DFT results

trigonal ordered CdSe0.5Te0.5 (space group P3m1) | PBEsol (remark: without LO-TO splitting) | top zone-centre optical mode: 175 cm⁻¹
cubic ordered Mg0.75Hg0.25Te (space group P-43m), +1.5% uniaxial strain along [001] | r²SCAN+D3(BJ) | strain energy per atom: 0.496 meV atom⁻¹ | uniaxial normal stress (compression negative): 0.353 GPa
trigonal Mo2N (space group P-31m), on the lattice of Ta2N | LDA | density of electronic states g(E) within roughly 0.2 eV on either side of the Fermi level: 0.667 states/eV per atom
tetragonal Ag3Al2TaTi4 (space group P4mm) | r2SCAN | crystal density: 7.524 g cm⁻³ | mean nearest-neighbour (NN) spacing: 2.812 Å | a-axis lattice constant: 2.829 Å | c-axis lattice parameter: 20.69 Å | average distance from the Ag site to its first coordination shell: 2.923 Å
tetragonal La2MgO6Si (space group I4/m), +1.2% biaxial strain in the (001) plane | r2SCAN | calculated bandgap energy: 4.13 eV
trigonal Ge5S5SnTe (space group P3m1), -3.6% biaxial strain in the (0001) plane, other dimensions held | LDA | calculated bandgap energy: 0.00 eV
double perovskite La2LiNbO6, +1% biaxial strain in the (001) plane, other dimensions held | HSE06 | calculated bandgap energy: 5.05 eV
K3Ag3P2 (space group R-3m) | r2SCAN | total (electronic + ionic) dielectric constant: 12.2
tetragonal Al2SSe2 (space group I4_1md) | PBEsol | elastic constant C13: 9.42 GPa | elastic constant C33: 44.82 GPa | elastic constant C44: 17.48 GPa | Poisson's ratio (Hill): 0.302 | aggregate compressional wave velocity VP: 3.839 km/s | speed of sound (shear waves, polycrystal): 2.044 km/s
trigonal C6Nb5V (space group P-3m1) | PBEsol (remark: without LO-TO splitting) | top zone-centre optical mode: 665 cm⁻¹
trigonal Al2N2NbTi3 (space group P3m1) | HSE06 | calculated bandgap energy: 0.00 eV
trigonal MoV5 (space group P-3m1), +2.4% biaxial strain in the (0001) plane | HISS (remark: doubtful: it relaxed to a cell whose proportions differ from the given one's by over 8%; without LO-TO splitting) | top zone-centre optical mode: 315 cm⁻¹